Calculated properties

| Crystal | Space group | Functional | m_orb(La) for M ∥ b [μB] | m_orb(Ga) for M ∥ b [μB] | Orbital contribution to the La magnetic moment with spins oriented along the a axis [μB] | Orbital contribution to the Ga magnetic moment with spins oriented along the a axis [μB] |
|---|---|---|---|---|---|---|
| LaCo2Ga | Pmma | r2SCAN + SOC | -0.020 | -0.001 | -0.014 | -0.004 |